Calculated properties

compound, space group, case, method, remark, result
"atomic S adsorbed on hydroxylated anatase TiO2(001), with 4.7 terminal OH per nm²", -, adsorbate loading of 0.78 per nm², HSE06-D3//r2SCAN+rVV10, not checked against measurements; the real surface's reconstruction is left out, "E_slab+ads − E_slab − E_ads,free -1.60 eV"
coincidence interface of Cu(001) with TiN(001), -, "13:9 surface unit cells, twist angle 33.7°, in-plane strain in TiN of 1.5% and 1.5%", r2SCAN, an idealized interface, lowest formation energy of an interfacial Cu vacancy (against bulk Cu) 0.30 eV; lowest formation energy of an interfacial Cu interstitial (against bulk Cu) 0.43 eV
gas-phase dissociation iPrOH → iPr + OH, -, parent molecule: isopropanol, PBE0-D3(BJ)//ωB97X-D3(BJ), not checked against measurements, dissociation energy at 0 K 3.85 eV
dissociation of adsorbed CH3I into CH3* and I* on Si-terminated C54 TiSi2(111), -, -, rev-vdW-DF2, this method missed its lab check, activation energy (Ea) relative to the adsorbed reactant state 0.74 eV; saddle-point energy with respect to the gaseous reactant 0.17 eV
melt-quenched amorphous InGaZnO4 (quench rate 3 K/ps), -, "O atom (bonded to 2 Ga and 1 Zn at 1.89 to 2.02 Å), defect-free, melt-quenched sample 3", LAK on r2SCAN geometries, such values missed their lab check; a learned potential made the glass, NQCC C_Q for ¹⁷O -1.69 MHz
monoclinic ZrO2, P21/c, "Ge on Zr's site, charge -1, spin 1/2, about C1 symmetry, nucleus: Zr with 7 O at 2.04 to 2.28 Å, 3.65 Å from the atom with the most spin", DD-PBE0 on HSE06 geometries, this charge is never the stable one; the isotropic part lacks core polarization, anisotropic component (A∥ − A_iso)/2 of the ⁹¹Zr hyperfine tensor -1.46 MHz
bare Mo(110), -, "reaction [C5H4N]* + Hf(NMe2)4 → NMe2* + [C5H4N]Hf(NMe2)3* (Hf(NMe2)4 = tetrakis(dimethylamido)hafnium) at a full inhibitor layer of pyridine (bound by pyridine → C5H4N* + ½ H2; 4.6 per nm²), less one molecule per cell,, 1.54 nm² cell, gas at 10 Pa", transition-state theory on r2SCAN+rVV10, "not checked against measurements; from a constrained structure, not a true saddle; with estimated vibrations", "lg(A/s⁻¹) for the forward reaction of the adsorbed reactant, T = 250 °C 9.1; log10 of the forward rate constant from the adsorbed state (s⁻¹) at 250 °C -2.5"
MoP, P-6m2, "Al on P's site, rich limits set by the pure elements or spontaneous vacancies, ignoring other compounds", optB86b-vdW on r2SCAN geometries, not checked against measurements, "Al impurity formation energy in the Mo-rich limit, referenced to bulk Al 0.29 eV; Al impurity formation energy in the P-rich limit, referenced to bulk Al 1.66 eV"
the gas-phase dissociative electron attachment e⁻ + MoEtCl4 → MoEtCl3⁻ + Cl, -, -, PBE0-D3(BJ)//ωB97X-D3(BJ), not checked against measurements, thermochemical threshold at 0 K -0.05 eV
NiPdGe, "P4/nmm, no. 129", r2SCAN-optimized geometry, r2SCAN + Boltzmann transport with a constant relaxation time, this method missed its lab check on Hall coefficients for a constant mean free path; the mean Hall coefficient's sign depends on the scattering that is assumed, weak-field ordinary Hall coefficient at 295 K with the magnetic field along the a axis -0.079 ×10⁻¹⁰ m³/C; weak-field ordinary Hall constant at 295 K for a c-axis field (positive if hole-like) 0.616 ×10⁻¹⁰ m³/C; directional mean of the ordinary Hall coefficient for ωcτ ≪ 1 at 295 K (RH < 0 for electrons) 0.153 ×10⁻¹⁰ m³/C
dissociative electron attachment to gas-phase Sn(O2CH)2 yielding rearranged Sn(O2CH)⁻ and O2CH, -, -, ωB97M-V//ωB97X-D3(BJ), not checked against measurements, thermochemical threshold at 0 K 3.38 eV
gas-phase insertion Ru(CH3)Cp(CO)2 + SiH2 → Ru(SiH2CH3)Cp(CO)2, -, -, PBE0-D3(BJ) on a saddle from the learned potential OrbMol-v2, not checked against measurements; DFT didn't confirm this saddle, electronic energy change from the separated reactants to the transition structure on the singlet potential energy surface 21.0 kJ/mol
gas-phase dissociative ionization e⁻ + TaCl4(OiPr) → TaCl3(OiPr)⁺ + Cl + 2 e⁻, -, -, B2GP-PLYP-D3(BJ)//ωB97X-D3(BJ), not checked against measurements, thermochemical threshold at 0 K 10.14 eV
"wz-Al0.67Sc0.33N:Zn,Ti with 4.17% Zn and 4.17% Ti as percentages of all cation sites", -, "fully relaxed, single Al28Sc16Ti2Zn2N48 SQS", PBEsol, -, open-circuit longitudinal sound velocity along the c axis 8.08 km s⁻¹
the reaction WO* → W* + O* on W(110), -, -, optB88-vdW//rev-vdW-DF2, this method puts whole depositions too far uphill, reaction energy for separately adsorbed reactants and products -0.51 eV
otherwise hydrogen-terminated 4H-SiC(000-1) surface, -, "reaction SiH2Cl* + H* → SiH2* + HCl(g) (elimination from an adsorbed fragment; the group's Cl leaves with the other site's H, and its Si atom bonds to that site) at two neighbouring top atoms (C-SiH2Cl and C-H), calculated in a cell of 0.98 square nanometers", rev-vdW-DF2//r2SCAN+rVV10, not checked against measurements, reaction barrier 2.71 eV; reverse barrier from the adsorbed products 0.28 eV
aqueous cleavage of the Si-O bond of Si(CH2NH2)(OH)2-OSiH3 (a cluster model of a low-k film or a silane's monolayer) by acid hydrolysis with H3O⁺, -, "3 additional explicit water molecules, 1 M etchant, associative mechanism", r2SCAN-D4/SMD//B3LYP-D4, this method missed its lab check, "Gibbs energy change ΔG for forming the prereaction complex from the separated reactants at 25 °C -61.3 kJ/mol; free energy of the adduct intermediate relative to the isolated reactants at 25 °C 2.5 kJ/mol; G_rel of the product complex (25 °C, reference: infinitely separated reactants) -49.0 kJ/mol"
Mn-for-Si substitution at the (112)[1-10] symmetric tilt grain boundary in MoSi2 with the C11b structure, -, "substitutional at the most open Si site, one solute per 0.82 nm²", r2SCAN, not checked against measurements, E_seg relative to a substitutional site in bulk MoSi2 (negative if bound) -0.31 eV
Si(100) 2×1 with both atoms of every dimer bearing one H, -, "etch step (*Si)2(*SiH)SiH + H2(g) → (*Si)(*SiH)SiH2 + *SiH (H2 breaking the Si-Si back bond), simulation cell with a 1.18 nm² cross-section parallel to the surface", HSE06-D3(BJ)//r2SCAN+rVV10, r2SCAN+rVV10 missed its lab check on barriers, "intrinsic activation energy (relative to the adsorbed reactant) 2.63 eV; saddle-point energy relative to the separated reactants 2.55 eV; Ea,rev 1.99 eV; overall barrier height, max(Ej − Ei) for state j after state i 2.63 eV"
NiSi(111) slab with one O atom substituted at the Ni site 1.7 Å below its Ni/Si-terminated surface, -, "O relaxes to an off-site position, axes chosen so that b < a < c", rev-vdW-DF2, "metastable, as the impurity lies lower away from the site", h_O above the clean-surface top atomic plane -0.14 angstrom; O off-centering distance 1.90 angstrom; O–Si nearest-neighbour distance 1.70 angstrom; partial charge on O from Bader analysis -1.53 e; largest shift in a host atom's position 0.31 angstrom
zinc-blende BP, F-43m, "W on B's site, charge +1, 2 unpaired electrons, no free-carrier scattering, 1e20 defects/cm³", PBEsol (partly with r2SCAN force constants) + T-matrix and Boltzmann transport, "the same calculation in r2SCAN missed its lab check on dopants that give free carriers; leaves out scattering by the defect's spin or reorientation; from a small supercell, whose images affect the defect strongly", average phonon-defect scattering rate at 1.5 THz 3.2 ns⁻¹; average phonon-defect scattering rate at 2 THz 38 ns⁻¹; average phonon-defect scattering rate at 3 THz 110 ns⁻¹; average phonon-defect scattering rate at 4 THz 41 ns⁻¹; average phonon-defect scattering rate at 6 THz 160 ns⁻¹; average phonon-defect scattering rate at 8 THz 160 ns⁻¹
amorphous Si3N4 with 4.3 NH2 and 4.3 NH per nm², -, "dichlorobis(cyclopentadienyl)hafnium adsorbed, 1.16 nm² cell", HSE06-D3(BJ)//r2SCAN+rVV10, not checked against measurements; one patch of a glass that a learned potential made; the reference surface relaxed to a lower form; the slab has a lower form, non-dissociative adsorption energy (negative if bound) -1.12 eV
CF2 adsorbed on α-cristobalite SiO2(101) with 4.9 single silanols per nm², -, "coverage 0.61 per nm², reacted: CHOF2 (with OH from the surface, on Si)", HSE06-D3//r2SCAN+rVV10, the same calculation in r2SCAN+rVV10 missed its lab check; other products may be lower, "adsorption energy with surface reaction, referenced to the gas-phase molecule (exothermic negative) -1.66 eV"
alpha-AlF3, R-3c, interstitial Fe, DD-RSH-CAM, the guest may have taken a host atom's site; this charge state isn't settled, "r_min(Fe–F), charge state q = +4 1.83 angstrom; r_min(Fe–F), charge state q = +3 1.84 angstrom; r_min(Fe–F), charge state q = -1 1.98 angstrom"